Calculated properties

* CaFCl (space group P63/mmc): RPBE mean clamped-ion dielectric constant 2.871, polarization-averaged long-wavelength refractive index 1.694, refractive index difference ne − no -0.016 [measured: CaFCl (phase not stated): refractive index = 1.668 (at 589 nm, middle principal value)]
* thortveitite-type Mg2As2O7 (space group C2/m): DFT-r2SCAN orientationally averaged effective hole mass (harmonic average) 1.388 m_e
* lanthanum yttrium aluminum oxide LaYAl2O6 (space group I-42m): CHGNet 0.3.0 (machine-learned potential) volume per atom 10.8 Å^3/atom
* niobium molybdenum vanadium oxide Nb2MoVO8 (space group Cmm2): DFT-PBE (remark: not the ground state; doubtful: the run may have ended in a false, metastable or unconverged electronic or spin state) magnetic moment per atom 0.01 Bohr magnetons per atom
* Pb6SiO8 (space group P63mc): SevenNet-l3i5 (machine-learned potential) volume per atom 20.9 Å^3/atom
* Hg2BrI (space group I4mm), +3% biaxial strain in the (110) plane: DFT-PBEsol (remark: without LO-TO splitting) maximum zone-center phonon frequency (no LO-TO splitting) 182 cm-1
* WTeO6 (space group P4mm): DFT (LDA) calculated density 6.295 g/cc, mean nearest-neighbour distance 1.865 Å, unit-cell edge length a 5.324 Å, c-axis lattice parameter 3.792 Å, mean bond length between the Te site and its 5 nearest neighbours 1.886 Å
* palladium hafnium oxide PdHfO3 (space group R-3): DFT-r2SCAN volume per atom 12.5 Å^3/atom